DFT results

Formula	Symmetry	Method	Remark	Highest zone-center phonon [cm-1]
K2TeI6	Fm-3m	DFT (r2SCAN)	without LO-TO splitting	161
Sn2Si2CGe3	Amm2	DFT (LDA)	without LO-TO splitting	525